1. amorphous phase of ZrO2, reaction Zr-O + H2 → Zr-H + H-O of one molecule with one Zr-O bond, at one 2.12 Å bond picked as typical, with the attacked Zr bonded to 7 O, and the leaving O to 3 Zr at angles of 107° and 108° to the bond, in the product: r²SCAN+rVV10 (remark: a learned potential made the glass; other bonds change too; the attacked bond doesn't fully break) Zr–O distance for the scissile bond (attacked to departing atom) 2.37 angstrom, d(Zr–H) between the attacked atom and the attacking atom from the molecule 1.98 angstrom, attacking hydrogen–transferred hydrogen separation 3.11 angstrom, interatomic distance between the departing O and the migrating H 0.98 angstrom